{"compound": "SnGe", "space_group": "P3m1", "method": "DFT-PBEsol", "lattice constant a [Å]": 4.309, "lattice constant c [Å]": 14.22, "density [g/cm³]": 5.560, "mean distance to the nearest neighbour [Å]": 2.611, "shortest distance from Sn to its first shell of neighbours [Å]": 2.640, "longest distance from Sn to its first shell of neighbours [Å]": 2.801}
{"compound": "tin zinc selenide SnZnSe2", "space_group": "R-3m", "method": "PET-OMat-S (machine-learned potential)", "volume [Å³ per atom]": 23.5}